Simulation summary

## NH₃* + O* → NH₂* + OH* on Ru(101̄5) (8.9 O/nm² precoverage), lateral cell area: 1.35 nm²
r²SCAN+rVV10//rev-vdW-DF2 results
remark: the same calculation in rev-vdW-DF2 missed its lab check on clean surfaces' barriers; the layer rearranges into a higher form than its reference, and a lower one may exist; the search may have missed a lower arrangement of the layer
Ea relative to separately adsorbed reactants: 1.21 eV
reverse barrier referenced to the products adsorbed separately: 1.04 eV
ETS(covered) − ETS(clean), both relative to the gas phase: 1.30 eV